DFT results

According to r2SCAN, Mo<sub>3</sub>NbVW (P2<sub>1</sub>/m) has a computed VBM–CBM gap of 0.0 eV. At the r2SCAN level, AlNiZn<sub>2</sub> (Pmmn) shows an Im ε<sub>inter</sub> at ħω = 0.5 eV of 52, an Im ε<sub>inter</sub> at ħω = 0.75 eV of 18, an Im ε<sub>inter</sub> at ħω = 1 eV of 11, an Im ε<sub>inter</sub> at ħω = 1.25 eV of 16, an Im ε<sub>inter</sub> at ħω = 1.5 eV of 12 and an Im ε<sub>inter</sub> at ħω = 2 eV of 25.